[r²SCAN] a-InGaZnO4 (cooling rate 270 K/ps), 13 O atoms (those within 4 Å of the defect) at an O vacancy holding one H (charge -1; as H on metal; the missing O was bonded to 1 In, 1 Ga and 2 Zn; nearest metals Zn at 1.8 Å, In at 2.0 Å, Ga at 2.2 Å, Zn at 2.3 Å and In at 3.4 Å) (remark: not checked against measurements; a learned potential made the glass; it may ionize in a larger cell; metals trap two of the electrons, and in HSE06 such forms are almost never as stable as charge +1; includes a lasting rearrangement of the glass; without the cell's charged background, about 0.2 eV higher per unit of positive charge): mean initial-state O 1s binding-energy shift (relative to the same atoms without the defect) = -0.25 eV